{"formula": "Fe1 Mn3 Si4", "sg": "R3, No. 146", "case": "dilute solid solution of lead", "xc": "r2SCAN", "E_sol(Pb) [eV]": 3.60, "Pb dissolution enthalpy under solute-saturated conditions [eV]": 3.60, "misfit volume of Pb [Å³]": 14.7}
{"formula": "C2 Nb1 Ta1", "sg": "R-3m, No. 166", "case": "dilute solid solution of lead", "xc": "r2SCAN", "E_sol(Pb) [eV]": 6.28, "Pb dissolution enthalpy under solute-saturated conditions [eV]": 6.28, "misfit volume of Pb [Å³]": 8.8}